DFT results

LaThH₄ (I4₁/amd) was studied in r2SCAN meta-GGA, where its volume per atom equals 14 Å3/atom.